| Formula | Space group | Case | Theory | Remark | Result |
|---|---|---|---|---|---|
| Cd1 H3 I3 S1 | #1 | sheet, 1-layer | rVV10 | - | heat of formation -0.4 eV/atom |
| Ga1 In2 P2 Sb1 | #8 | substitutional Zn impurity at the In site (next to 3 P and 1 Sb), substituted fraction x = 1/12 | LDA | doubtful: it includes the strain energy of another functional's geometry | substitution energy E_sub 0.0 eV |
| Ag1 Ca6 Ga5(010) | #65 | film 23.0 angstroms in thickness | r²SCAN | - | surface energy γ 0.8 J/m² |
| CsO2Cl | Cmcm | (100) surface, 12.9 Å film | GGA-PBEsol | - | electron affinity 2.3 eV |
| Pb1 S1 Se1 Sn1(11-20) | #160 | film 8.4 angstroms in thickness | MS1 | doubtful: the cells may differ in a second way, such as a distortion that only some of them made, so their differences needn't come from the stated change | E_vac − E_VBM 4.4 eV |
| Al1 As4 Ga3 | #156 | neutral antisite Al on the Ga sublattice (site 3 of 6), 48-atom supercell, referenced to the pure elements | HSE | doubtful: it includes the strain energy of another functional's geometry | defect formation energy -0.3 eV |
| S1 Se4 Te3 Zn8 | #160 | - | SevenNet-0+D3(BJ) (machine-learned potential) | - | C44 13.79 GPa; highest Γ-point phonon frequency of the simulation cell 235.5 cm⁻¹; enthalpy of mixing ΔH_mix from the R3m end members Zn2SeTe and Zn2SeS 13.02 meV per atom; Poisson's ratio (Voigt–Reuss–Hill average) 0.378; longitudinal sound speed in the polycrystalline material 3.873 km/s; polycrystalline transverse sound velocity 1.714 km/s |
| Rh5 Sr2 Zn5 | #47 | neutral interstitial Ar atom, 24-atom host supercell | HSE12 | - | electronic DOS in a window of about ±0.4 eV centered on the Fermi energy 0.301 states/eV per atom |
| Pd1 Si3 Ti3 V1 | #6 | neutral vacant Pd site, 32-atom supercell, referenced to the pure elements | GGA-PBEsol | - | defect formation energy 2.2 eV |
| As4 Ga4 In1 Sb1(010) | #8 | film 4.1 angstroms in thickness | HSE | - | computed direct band gap 2.227 eV |
| Ag2 Ba1 S2 Se2 Sn1 | #5 | substitutional P impurity at the Se site, substituted fraction x = 1/8 | r²SCAN | - | substitution energy E_sub 1.7 eV |
| Ir9 Pt1 W2 | #123 | neutral antisite W on the Ir sublattice (site 3 of 4), 48-atom host supercell | r²SCAN+SOC | - | electronic DOS in a window of about ±0.4 eV centered on the Fermi energy 0.652 states/eV per atom |
| Lu1 N1 O1 V1 | #123 | neutral vacant Lu site, 32-atom host supercell | MS-PBEl | doubtful: the cell's symmetry or starting geometry may have kept it from a lower structure | computed energy of the lowest unoccupied state relative to the highest occupied state 0.000 eV |
| Ruddlesden-Popper Ba2ZrO4(100) | - | film 6.3 angstroms in thickness | WC | - | E_vac − E_VBM 3.2 eV |
| Ag1 Al8 Cu1 W2 | #149 | neutral vacant W site (next to 3 Ag and 9 Al), 36-atom supercell, referenced to the pure elements | HSE | doubtful: it includes the strain energy of another functional's geometry | defect formation energy 0.0 eV |
| In5 P3 Sb2(100) | #5 | film 19.4 angstroms in thickness | r²SCAN | - | surface energy γ 0.8 J/m² |